Computed values

Task: estimate the r²SCAN result for Mg14ZrSn in No. 187.
Answer: minimum Mg–Mg interatomic distance 3.10 angstrom, distance between the nearest magnesium and zirconium atoms 3.12 angstrom and distance between the nearest magnesium and tin atoms 3.13 angstrom

Task: estimate the r²SCAN+rVV10 result for Pr3RuCl3 in No. 62.
Answer: distance between the nearest praseodymium and ruthenium atoms 2.75 angstrom and distance between the nearest praseodymium and chlorine atoms 2.91 angstrom

Task: estimate the r²SCAN result for Sc3PdCu2In3 in P-62m.
Answer: distance between the nearest copper and indium atoms 2.71 angstrom, distance between the nearest palladium and indium atoms 2.72 angstrom and distance between the nearest scandium and copper atoms 2.88 angstrom

Q: What does r²SCAN give for HfMnPt2 in P4/mmm?
A: The distance between the nearest hafnium and platinum atoms is 2.81 angstrom and the distance between the nearest manganese and platinum atoms is 2.81 angstrom.

Q: What does r²SCAN give for Ba5In5Sn in No. 187?
A: The minimum In–In interatomic distance is 2.98 angstrom, the distance between the nearest barium and indium atoms is 3.50 angstrom and the distance between the nearest barium and tin atoms is 3.65 angstrom.

Task: estimate the r²SCAN result for Tm3Ru in No. 62.
Answer: distance between the nearest thulium and ruthenium atoms 2.66 angstrom

Task: estimate the r²SCAN+rVV10 result for CaYbInS4 in Pnma.
Answer: distance between the nearest indium and sulfur atoms 2.42 angstrom, distance between the nearest ytterbium and sulfur atoms 2.71 angstrom and distance between the nearest calcium and sulfur atoms 2.80 angstrom

Task: estimate the r²SCAN result for Pd6Cu5Se in No. 71.
Answer: distance between the nearest palladium and copper atoms 2.51 angstrom and distance between the nearest palladium and selenium atoms 2.57 angstrom

Task: estimate the r²SCAN+rVV10 result for LaBr2F in P63/mmc.
Answer: distance between the nearest lanthanum and fluorine atoms 2.43 angstrom and distance between the nearest lanthanum and bromine atoms 3.12 angstrom

Task: estimate the r²SCAN result for Ba2Co12Si7 in No. 174.
Answer: distance between the nearest cobalt and silicon atoms 2.17 angstrom and distance between the nearest barium and cobalt atoms 3.05 angstrom

Task: estimate the r²SCAN result for Y3Mg3PtCuAu in No. 174.
Answer: distance between the nearest magnesium and copper atoms 2.69 angstrom, distance between the nearest magnesium and gold atoms 2.93 angstrom, distance between the nearest magnesium and platinum atoms 2.94 angstrom and distance between the nearest yttrium and platinum atoms 2.96 angstrom

Q: What does r²SCAN give for Ca2Au2Al3 in C2/m?
A: The distance between the nearest gold and aluminum atoms is 2.58 angstrom and the distance between the nearest calcium and gold atoms is 3.04 angstrom.

Task: estimate the r²SCAN result for Li6Ir2Ge in R-3m.
Answer: distance between the nearest iridium and germanium atoms 2.43 angstrom and minimum Li–Li interatomic distance 2.46 angstrom

Task: estimate the r²SCAN result for Mn2AgZn9 in P4/mmm.
Answer: minimum Zn–Zn interatomic distance 2.64 angstrom, distance between the nearest manganese and zinc atoms 2.67 angstrom and distance between the nearest silver and zinc atoms 2.72 angstrom

Q: What does r²SCAN give for La3Rh2Al9 in No. 71?
A: The distance between the nearest rhodium and aluminum atoms is 2.56 angstrom, the minimum Al–Al interatomic distance is 2.63 angstrom, the distance between the nearest lanthanum and rhodium atoms is 3.18 angstrom and the distance between the nearest lanthanum and aluminum atoms is 3.20 angstrom.

Task: estimate the r²SCAN+rVV10 result for Ca5In2As6 in No. 55.
Answer: minimum As–As interatomic distance 2.50 angstrom, distance between the nearest indium and arsenic atoms 2.62 angstrom and distance between the nearest calcium and arsenic atoms 2.94 angstrom

Task: estimate the r²SCAN result for Ba2AuSn in P4/mmm.
Answer: distance between the nearest barium and gold atoms 3.50 angstrom and distance between the nearest barium and tin atoms 3.64 angstrom

Task: estimate the r²SCAN+U result for VAsO2Cl in No. 11.
Answer: distance between the nearest arsenic and oxygen atoms 1.83 angstrom, distance between the nearest vanadium and oxygen atoms 2.16 angstrom and distance between the nearest vanadium and chlorine atoms 2.54 angstrom

Task: estimate the r²SCAN result for NaH2PO4·2H2O in No. 19.
Answer: distance between the nearest hydrogen and oxygen atoms 0.97 angstrom, distance between the nearest phosphorus and oxygen atoms 1.50 angstrom and distance between the nearest sodium and oxygen atoms 2.31 angstrom

Task: estimate the r²SCAN result for Zr3Ni6Zn2 in No. 229.
Answer: distance between the nearest nickel and zinc atoms 2.42 angstrom and distance between the nearest zirconium and nickel atoms 2.63 angstrom

Q: What does r²SCAN give for Na3B6O10Cl in No. 19?
A: The distance between the nearest boron and oxygen atoms is 1.36 angstrom, the distance between the nearest sodium and oxygen atoms is 2.36 angstrom and the distance between the nearest sodium and chlorine atoms is 2.75 angstrom.

Task: estimate the r²SCAN result for GdPdGe in No. 59.
Answer: distance between the nearest palladium and germanium atoms 2.55 angstrom, distance between the nearest gadolinium and palladium atoms 2.96 angstrom and distance between the nearest gadolinium and germanium atoms 3.03 angstrom

Task: estimate the r²SCAN result for La in P6/mmm.
Answer: minimum La–La interatomic distance 3.45 angstrom

Task: estimate the r²SCAN+rVV10 result for C11H12N2O2 in P-1.
Answer: distance between the nearest hydrogen and nitrogen atoms 1.03 angstrom, distance between the nearest carbon and hydrogen atoms 1.08 angstrom, distance between the nearest carbon and oxygen atoms 1.24 angstrom, distance between the nearest carbon and nitrogen atoms 1.34 angstrom and minimum C–C interatomic distance 1.38 angstrom